According to r²SCAN, K3Hg2Sc3O8 [P-1, No. 2] has a calculated bandgap energy of 2.77 eV.